Computed values

We ran r²SCAN on SrCd2Si2 in I4/mmm and found that its density of states within about 0.2 eV of the Fermi level is 0.201 states/eV per atom, its Drude plasma energy (mean over directions) is 3.646 eV, its Drude plasma energy (in the basal plane) is 3.904 eV, its Drude plasma energy (along c) is 3.066 eV, its resistivity times mean free path, ρλ (mean over directions) is 31.48 10⁻¹⁶ Ω m² and its resistivity times mean free path, ρλ (in the basal plane) is 28.37 10⁻¹⁶ Ω m².
In the lab, unstrained NiPSe3 (C2/m) shows an optical gap of 1.2 eV. When monoclinic NiPSe3 in #12 (+3.6% (001) biaxial strain, out-of-plane dimension fixed) is calculated with r2SCAN+rVV10 (remark: not the ground state), the calculated band gap is 0.52 eV.